Calculated properties

TlIn5S8 [C2/m]
functional: r2SCAN
first-step mass loss due to S release: 3.1 %

cesium cobalt hydride (CsCoH3) [#194]
functional: PBEsol+DMFT at 600 K with a fixed double counting
relative DMFT spectral weight of the magnetic ions at the poorer gap edge (taken as 0 for no gap or a gap set by a wide band): 0.0 %
mean persistent Co moment (DMFT): 0.6 Bohr magnetons

scandium aluminum oxide (Sc3AlO6) [#206]
functional: r²SCANh
formation enthalpy: -3.7 eV atom⁻¹

Mo9O21(PO4) [#1]
functional: r²SCAN+U
density: 4.72 g cm⁻³
decomposition energy ΔE_d (compound minus competing phases): 41 meV atom⁻¹